Ba2Cu in R3m by vdW-DF-cx -> density 4.43 g/cm³, energy above competing phases 145 meV/atom, states at Fermi level 1.34 per eV per atom
Bi1 Cu2 S4 Sb1(01-11) slab in #156 by r²SCAN+D4 -> surface energy 0.41 J/m2
beryllium tantalum nitride (Be3TaN3) in #194 by DFT-r2SCAN -> shear modulus 211 GPa, Young's modulus 500 GPa
In2 S2 Se1 in #160 by DFT-HSE06 -> calculated band gap 1.25 eV
Li2CN2 in I4/mmm by DFT-r2SCAN -> bulk modulus 53 GPa
tungsten oxide (WO2) in #136, (110) facet by r²SCAN+U -> work function 4.47 eV; vs observed: WO2 (P21/c): work function 4.95 eV
Cr6 O25 Sb8 in #2 by r²SCAN+U -> bulk modulus 115 GPa
bismuth tungsten oxide (Bi14WO24) in #1, (-111) facet by DFT-r2SCAN -> surface energy 0.25 J/m2